Calculated properties

clean (110) surface of tantalum, surface Ta atom (bonded to H and 10 Ta, and to Si of the adsorbate; level with the adsorbate-free surface's top heavy atom) beside reacted SiHCl3 (split into ClSi (on Ta), H (on Ta) and 2 × Cl (on Ta)), adsorption density 0.81 nm⁻²
functional: PBEsol ΔSCF on r2SCAN+rVV10 geometries
remark: its lab check passed, but had no case like this; other products may be lower
Ta 4f7/2 BE (vs. EF, one-point calibration to experiment): 21.78 eV
Ta 4f7/2 BE shift from the substrate signal: 0.21 eV

TaN(100) (cubic, clean, distorted), surface Ta atom (bonded to 5 N, and to Se of the adsorbate; 0.6 Å below the adsorbate-free surface's top heavy atom) beside reacted H2Se (split into HSe (on Ta) and H (on N)), adsorption density 0.65 nm⁻²
functional: r2SCAN ΔSCF on r2SCAN+rVV10 geometries
remark: its lab check passed, but had no case like this; the thin slab distorts; the surface is metastable, as it has a lower form; the slab is probably too thin, so it may be 0.4 eV off; its calibration, in a metal, may not carry over; other products may be lower
Ta 4f7/2 BE (vs. EF, one-point calibration to experiment): 23.80 eV